DFT results

unsupported (112) nanosheet comprising 8 cationic layers of t-ZrO2 (P42/nmc), indexed with a = 3.6 Å, b = 3.6 Å, c = 5.2 Å, coverage of 2 H2O per 37 Å² on each surface by r2SCAN+rVV10 (remark: not checked against measurements; it may have no barrier to the lower form; only metastable) -> average Bader charge on the cations of cation plane 1, counting inwards from the surface (mean of the two sides) 2.69 e, average Bader charge on the cations of cation plane 2, counting inwards from the surface (mean of the two sides) 2.68 e, average Bader charge on the cations of cation plane 3, counting inwards from the surface (mean of the two sides) 2.69 e, average Bader charge on the cations of cation plane 4, counting inwards from the surface (mean of the two sides) 2.68 e
antipolar o-HfO2 (100) film (Pbca, freestanding, 6 cation layers thick), indexed with a = 10.0 Å, b = 5.2 Å, c = 5.0 Å, coverage of 3 H2O per 26 Å² on each surface by r2SCAN+rVV10 (remark: not checked against measurements) -> average Bader charge on the cations of cation plane 1, counting inwards from the surface (mean of the two sides) 2.67 e, average Bader charge on the cations of cation plane 2, counting inwards from the surface (mean of the two sides) 2.66 e, average Bader charge on the cations of cation plane 3, counting inwards from the surface (mean of the two sides) 2.66 e
freestanding (110)-oriented Hf0.5Zr0.5O2 thin film 8 cation layers thick, cut from the ferroelectric orthorhombic Pca2_1 phase, polar axis: c, ordering: alternate Hf/Zr planes, surface substitution: O → NH, count on each face: 1 per 37 Å² cell by r2SCAN+rVV10 (remark: not checked against measurements) -> average Bader charge on the cations of cation plane 1, counting inwards from the surface (mean of the two sides) 2.56 e, average Bader charge on the cations of cation plane 2, counting inwards from the surface (mean of the two sides) 2.64 e, average Bader charge on the cations of cation plane 3, counting inwards from the surface (mean of the two sides) 2.67 e, average Bader charge on the cations of cation plane 4, counting inwards from the surface (mean of the two sides) 2.67 e
free-standing (112)-oriented anatase TiO2 film (I41/amd, 4 cation layers thick), adsorbate-free by r2SCAN+rVV10 (remark: not checked against measurements) -> average Bader charge on the cations of cation plane 1, counting inwards from the surface (mean of the two sides) 2.25 e, average Bader charge on the cations of cation plane 2, counting inwards from the surface (mean of the two sides) 2.35 e